Calculated properties

| Crystal | Case | Theory | Remark | Peak cross-section of the O K-edge absorption (1st of 4 peaks) [Mb] | Peak cross-section of the O K-edge absorption (2nd of 4 peaks) [Mb] | Peak cross-section of the O K-edge absorption (3rd of 4 peaks) [Mb] | Peak cross-section of the O K-edge absorption (4th of 4 peaks) [Mb] |
|---|---|---|---|---|---|---|---|
| low-density amorphous InGaZnO₄ (4.75 g/cm³) | O atom (neighbours Ga at 1.86 Å (which has 4 O), Zn at 1.92 Å (3 O), In at 2.21 Å (5 O)), pristine, quenched model 8, 1 eV broadening, energies calibrated against the measured ZnO peak | r²SCAN with a full core hole | not checked against measurements; a learned potential made the glass | 1.27 | 0.66 | 0.45 | 0.45 |